First-principles data

| compound | symmetry | case | method | result |
|---|---|---|---|---|
| As4CsTh3 | No. 166 | - | r2SCAN | net magnetic moment 0.00 μB/atom |
| elpasolite Cs2NaYBr6 | Fm-3m | - | r2SCAN | net magnetic moment 0.00 μB/atom |
| BaBeSi | No. 194 | compare: mixture | PBE | volume in PBE 24.15 Å³ per atom; formation energy in PBE -0.165 eV per atom |
| CaGaSc | No. 139 | - | PBE | volume 26.4 Å³/atom |
| LaPd(211) surface | No. 221 | - | PBE | surface energy 0.76 J/m2 |
| InLuS3 | No. 148 | - | HSE06 | calculated band gap 2.82 eV |
| BaBe2Se3 | Cmcm | - | HSE06 | calculated band gap 3.32 eV |
| GaSb with Zn impurities at 10^20.53 cm⁻³, grown at 700 °C under conditions corresponding to 1 on a scale from anion-poor (0) to anion-rich (1) | - | - | VASP (PBEsol with hybrid band edges) | log10 of the holes per cm³ 20.49; acceptor level 0.0107 eV; supersaturation 0.00571 eV |